Computed values

BaLaO (P4/nmm) was studied in r2SCAN, where its density of states within about 0.4 eV of the Fermi level equals 1.089 states/eV per atom.
A neutral interstitial hydrogen atom in ZrTiMoIr (F4̄3m) (32-atom simulation cell) was studied in r2SCAN+SOC, where its density of states within about 0.4 eV of the Fermi level equals 0.665 states/eV per atom.
Mo₆PtNi (P4/mmm) was studied in vdW-DF3-opt1, where its density of states within about 0.4 eV of the Fermi level equals 0.896 states/eV per atom.
Within GFN1-xTB (tight binding), a neutral niobium vacancy (site 2 of 2) in Nb₂WMoSe₈ (P3m1) (36-atom simulation cell) (remark: doubtful: it relaxed to a cell whose proportions differ from the given one's by over 8%) is found to have a density of states within about 0.4 eV of the Fermi level of 0.607 states/eV per atom.
Copper incorporated on the palladium sublattice (site 2 of 4) in Pd₉AgSn₂ (P4/mmm) (sublattice concentration 1/18) was studied in HISS, where its density of states within about 0.4 eV of the Fermi level equals 0.356 states/eV per atom.
Bismuth incorporated on the zirconium sublattice in zirconium monosulfide (P4/nmm) (sublattice concentration 1/16) was studied in LDA, where its density of states within about 0.4 eV of the Fermi level equals 0.593 states/eV per atom.
Si substituting for Cu in B2 PdCu (Pm-3m) (6.25% Si) was studied in r2SCAN, where its density of states within about 0.4 eV of the Fermi level equals 0.513 states/eV per atom.
A neutral Mo-on-W antisite in B2 WMo (Pm-3m) (32-atom cell) was studied in PBEsol, where its density of states within about 0.4 eV of the Fermi level equals 0.563 states/eV per atom.